The reaction H* + H* → H2(g) (recombinative desorption) at neighbouring atoms of two dimers in one row (Si-H and Ge-H) on otherwise clean Si(001)-(2×1) surface (2.36 nm² supercell) was studied in transition-state theory on rev-vdW-DF2//r²SCAN+rVV10 (remark: r2SCAN+rVV10 missed its lab check on barriers; the reference surface relaxed to a lower form), where its log k (base 10, s⁻¹), 400 °C equals 1.5, its log k (base 10, s⁻¹), 600 °C equals 4.2, its log k (base 10, s⁻¹), 800 °C equals 6.0 and its log k (base 10, s⁻¹), 1000 °C equals 7.2.
the splitting of adsorbed CH into C and H adatoms on Al/Sc-terminated Al3Sc(111) was studied in harmonic transition-state theory on optB88-vdW//rev-vdW-DF2 (remark: the same calculation in rev-vdW-DF2 missed its lab check on barriers; an adsorbed atom has sunk below the surface), where its log10 of the reverse rate constant in s⁻¹ at 300 °C, per site at unit coverages equals -2.4.
Within ωB97M-V//ωB97X-D3(BJ), gaseous MnO(OH)2 (name: dihydroxooxomanganese) (remark: not checked against measurements) is found to have an adiabatic EA of 2.37 eV.
the gas-phase dissociative electron attachment e⁻ + ZrClI → ZrCl⁻ + I was studied in r²SCAN-D4//ωB97X-D3(BJ) (remark: not checked against measurements), where its thermodynamic threshold energy at 0 K equals 2.93 eV.